WN (space group P63mc), +2% biaxial strain in the (0001) plane; DFT-r2SCAN; density of electronic states g(E) within roughly 0.2 eV on either side of the Fermi level: 0.717 states/eV per atom; avg. Fermi velocity vF: 3.762 10⁵ m/s; total energy per atom referenced to zero strain: 12.74 meV/atom; average in-plane normal stress (+ tensile, − compressive): 8.345 GPa
dhcp Al, at a pressure of 6 GPa; DFT-r2SCAN; density of electronic states g(E) within roughly 0.2 eV on either side of the Fermi level: 0.346 states/eV per atom; avg. Fermi velocity vF: 13.65 10⁵ m/s
B2 Ir3 Pt3 Ti2 (space group P4mm), at a pressure of 6 GPa; DFT-PBE; density of electronic states g(E) within roughly 0.2 eV on either side of the Fermi level: 0.501 states/eV per atom
Mo1 N2 Zr1 (space group P-6m2), -1.5% (0001) biaxial strain; r2SCAN+rVV10; density of electronic states g(E) within roughly 0.2 eV on either side of the Fermi level: 0.208 states/eV per atom